First-principles data

DFT (r2SCAN) predicts that CoNiS4 (P2_1/c, #14) has a mean Bader basin volume (Ni) of 10.3 Å³, a mean Bader basin volume (Co) of 9.9 Å³ and a mean Bader basin volume (S) of 17.0 Å³.
DFT (r2SCAN) predicts that Zn4Ag3PdSr2 (P-4m2, #115) has a mean Bader basin volume (Sr) of 19.7 Å³, a mean Bader basin volume (Pd) of 24.1 Å³, a mean Bader basin volume (Ag) of 25.1 Å³ and a mean Bader basin volume (Zn) of 18.3 Å³.
DFT (r2SCAN) gives VHfP (Pnma, #62) a mean Bader basin volume (Hf) of 13.8 Å³, a mean Bader basin volume (V) of 11.7 Å³ and a mean Bader basin volume (P) of 19.0 Å³.
DFT (r2SCAN) gives ZrPd6Pt2 (C2/m) a mean Bader basin volume (Zr) of 11.8 Å³, a mean Bader basin volume (Pd) of 15.4 Å³ and a mean Bader basin volume (Pt) of 18.0 Å³.
DFT (r2SCAN) predicts that CrAg6SiO8 (I4_1/amd, #141) has a mean Bader basin volume (Ag) of 17.8 Å³, a mean Bader basin volume (Cr) of 7.0 Å³, a mean Bader basin volume (Si) of 2.8 Å³ and a mean Bader basin volume (O) of 12.9 Å³.
DFT (r2SCAN) gives Y2GeMoO8 (I-4) a mean Bader basin volume (Y) of 11.8 Å³, a mean Bader basin volume (Ge) of 7.2 Å³, a mean Bader basin volume (Mo) of 9.3 Å³ and a mean Bader basin volume (O) of 12.9 Å³.
DFT (r2SCAN) gives Zr4O (R-3, #148) a mean Bader basin volume (Zr) of 21.3 Å³ and a mean Bader basin volume (O) of 10.3 Å³.
DFT (r2SCAN) gives Ga4Ir3Ca (P4/mmm, #123) a mean Bader basin volume (Ca) of 13.2 Å³, a mean Bader basin volume (Ir) of 24.8 Å³ and a mean Bader basin volume (Ga) of 13.8 Å³.
DFT (r2SCAN) gives A15 Mo3Sn (Pm-3n) a mean Bader basin volume (Mo) of 16.1 Å³ and a mean Bader basin volume (Sn) of 17.7 Å³.
DFT (r2SCAN) gives ordered BaMg0.5Zn1.5Ge2 (P-4m2, #115) a mean Bader basin volume (Ba) of 26.0 Å³, a mean Bader basin volume (Mg) of 7.0 Å³, a mean Bader basin volume (Zn) of 17.6 Å³ and a mean Bader basin volume (Ge) of 27.8 Å³.
r²SCAN+rVV10 predicts that C4H10HgS2 (C2/c, #15) has a mean Bader basin volume (Hg) of 24.5 Å³, a mean Bader basin volume (C) of 9.4 Å³, a mean Bader basin volume (H) of 6.6 Å³ and a mean Bader basin volume (S) of 24.4 Å³.
r²SCAN+rVV10 gives C34H31NO2 (P1, #1) a mean Bader basin volume (C) of 10.3 Å³, a mean Bader basin volume (H) of 6.3 Å³, a mean Bader basin volume (O) of 15.7 Å³ and a mean Bader basin volume (N) of 14.7 Å³.
DFT (r2SCAN) gives Nb2MoRu5B2 (P4/mbm) a mean Bader basin volume (Nb) of 13.0 Å³, a mean Bader basin volume (Mo) of 13.4 Å³, a mean Bader basin volume (Ru) of 15.4 Å³ and a mean Bader basin volume (B) of 7.1 Å³.
DFT (r2SCAN) gives Fe2NiGaN (P4/mmm) a mean Bader basin volume (Fe) of 10.6 Å³, a mean Bader basin volume (Ni) of 10.9 Å³, a mean Bader basin volume (Ga) of 14.3 Å³ and a mean Bader basin volume (N) of 8.1 Å³.
DFT (r2SCAN) gives RhNi3Se4 (P-43m, #215) a mean Bader basin volume (Ni) of 12.3 Å³, a mean Bader basin volume (Rh) of 15.9 Å³ and a mean Bader basin volume (Se) of 23.0 Å³.
r²SCAN+U gives Na3CuAsO7C (P2_1/m, #11) a mean Bader basin volume (Na) of 8.5 Å³, a mean Bader basin volume (Cu) of 9.8 Å³, a mean Bader basin volume (C) of 3.5 Å³, a mean Bader basin volume (As) of 7.8 Å³ and a mean Bader basin volume (O) of 15.7 Å³.
DFT (r2SCAN) predicts that IrRu5V2 (Amm2, #38) has a mean Bader basin volume (V) of 8.9 Å³, a mean Bader basin volume (Ru) of 14.7 Å³ and a mean Bader basin volume (Ir) of 16.9 Å³.
DFT (r2SCAN) predicts that AlAuSc2 (P4/mmm, #123) has a mean Bader basin volume (Sc) of 11.8 Å³, a mean Bader basin volume (Au) of 30.4 Å³ and a mean Bader basin volume (Al) of 23.4 Å³.
DFT (r2SCAN) gives Na3Ce2ScS6 (C2/m) a mean Bader basin volume (Na) of 9.6 Å³, a mean Bader basin volume (Ce) of 20.1 Å³, a mean Bader basin volume (Sc) of 10.6 Å³ and a mean Bader basin volume (S) of 33.5 Å³.
r²SCAN+rVV10 predicts that Ba2CrTiSe6 (P-3m1) has a mean Bader basin volume (Ba) of 27.0 Å³, a mean Bader basin volume (Cr) of 10.2 Å³, a mean Bader basin volume (Ti) of 9.4 Å³ and a mean Bader basin volume (Se) of 29.8 Å³.
DFT (r2SCAN) gives Al16Si2B6O37 (C2/m) a mean Bader basin volume (Al) of 3.3 Å³, a mean Bader basin volume (Si) of 2.7 Å³, a mean Bader basin volume (B) of 1.5 Å³ and a mean Bader basin volume (O) of 14.6 Å³.
r²SCAN+rVV10 gives YHCl2 (P6_3/mmc, #194) a mean Bader basin volume (Y) of 13.3 Å³, a mean Bader basin volume (H) of 7.2 Å³ and a mean Bader basin volume (Cl) of 28.7 Å³.
r²SCAN+U+rVV10 predicts that CuPb2Cs3Cl9 (C2/m, #12) has a mean Bader basin volume (Cs) of 39.6 Å³, a mean Bader basin volume (Pb) of 22.4 Å³, a mean Bader basin volume (Cu) of 10.8 Å³ and a mean Bader basin volume (Cl) of 32.3 Å³.
DFT (r2SCAN) predicts that WTi2Si2 (P4/mbm, #127) has a mean Bader basin volume (Ti) of 9.8 Å³, a mean Bader basin volume (W) of 19.8 Å³ and a mean Bader basin volume (Si) of 17.0 Å³.
DFT (r2SCAN) predicts that Sn3Ag8 (C2/m, #12) has a mean Bader basin volume (Ag) of 18.4 Å³ and a mean Bader basin volume (Sn) of 21.1 Å³.
r²SCAN+rVV10 gives UCs3S4 (Cmmm, #65) a mean Bader basin volume (Cs) of 39.4 Å³, a mean Bader basin volume (U) of 19.4 Å³ and a mean Bader basin volume (S) of 34.2 Å³.
r²SCAN+rVV10 predicts that Pd2RhTe6 (P-31m) has a mean Bader basin volume (Pd) of 18.3 Å³, a mean Bader basin volume (Rh) of 17.7 Å³ and a mean Bader basin volume (Te) of 27.4 Å³.
r²SCAN+rVV10 predicts that MoSe4Br (P-1, #2) has a mean Bader basin volume (Mo) of 13.0 Å³, a mean Bader basin volume (Se) of 26.4 Å³ and a mean Bader basin volume (Br) of 33.8 Å³.
r²SCAN+rVV10 predicts that HgRbSbCl6 (P312, #149) has a mean Bader basin volume (Rb) of 29.2 Å³, a mean Bader basin volume (Hg) of 19.9 Å³, a mean Bader basin volume (Sb) of 18.8 Å³ and a mean Bader basin volume (Cl) of 34.5 Å³.
DFT (r2SCAN) gives BaSiB2Se6 (P1, #1) a mean Bader basin volume (Ba) of 28.1 Å³, a mean Bader basin volume (Si) of 8.7 Å³, a mean Bader basin volume (B) of 7.0 Å³ and a mean Bader basin volume (Se) of 29.6 Å³.
r²SCAN+rVV10 gives BaSb (Pbca, #61) a mean Bader basin volume (Ba) of 31.8 Å³ and a mean Bader basin volume (Sb) of 51.4 Å³.
DFT (r2SCAN) gives La3Zn2 (P4/mmm) a mean Bader basin volume (La) of 29.3 Å³ and a mean Bader basin volume (Zn) of 27.4 Å³.